Crystal; System; Method; Remark; Gibbs energy rise at 25 °C (between the two points that set ωB97M-V's barrier) [kJ/mol]
the aqueous cleavage of the Ga-O bond of Ga(OH)2(H2O)-OGa(OH)2(H2O) (a cluster model of Ga2O3) by two HF; 3 further explicit waters, etchant at 1 mol/L, its parts already together, a path on which the metal first binds the new group; B3LYP-D4/C-PCM; "this method missed its lab check; the metal has fewer neighbors than in many solids, so may react far more easily than its film; the metal may hold too few waters; ωB97M-V's barriers on metals are below measured ones; forms with a further bridge, which can be much lower, were left out"; 44.1